Crystal & Case & Theory & Remark & Quadrupole coupling C_Q of ¹¹⁵In [MHz] \\
\hline
a-In-Ga-O (cation ratio In:Ga = 3:1) & In atom (bonded to 6 O; 2.76 Å from the defect) at interstitial H (charge -1; as a hydroxyl; nearest metals Ga at 2.7 Å, Ga at 2.7 Å, In at 2.8 Å, In at 2.8 Å and Ga at 3.2 Å) & LAK on r2SCAN geometries & such values missed their lab check, which had only other elements; a learned potential made the glass; metals trap two of the electrons, and in HSE06 such forms are almost never as stable as charge +1; includes a lasting rearrangement of the glass & -195 \\
amorphous indium gallium zinc oxide with an atomic ratio of In:Ga:Zn = 3:2:1 & In atom (bonded to 5 O at 2.07 to 2.24 Å), sample 7, generated by quenching, no defect introduced & HSE06 on r2SCAN geometries & such values missed their lab check, which had only other elements; a learned potential made the glass & 369 \\
amorphous indium gallium zinc oxide with an atomic ratio of In:Ga:Zn = 5:1:3 & In atom (bonded to 6 O; 3.63 Å from the defect) at an O vacancy with one H 3.0 Å away (charge -1; as H on metal; the missing O was bonded to 1 Ga and 2 Zn; the metals nearest to the vacant site are Ga at 1.6 Å, Zn at 1.7 Å, Zn at 2.0 Å, Zn at 3.0 Å and Zn at 3.2 Å) & HSE06 on r2SCAN geometries & such values missed their lab check, which had only other elements; a learned potential made the glass; it may ionize in a larger cell; metals trap two of the electrons, and in HSE06 such forms are almost never as stable as charge +1; the sign means little, as η is near 1 & 252 \\
a-In-Zn-O (cation ratio In:Zn = 2:1) & In atom (bonded to 6 O; 3.64 Å from the defect) at an O vacancy (charge +2; the missing O was bonded to 3 In; nearest metals In at 1.9 Å, In at 2.2 Å, In at 2.5 Å, In at 3.0 Å and In at 3.2 Å) & HSE06 on r2SCAN geometries & such values missed their lab check, which had only other elements; a learned potential made the glass & 145 \\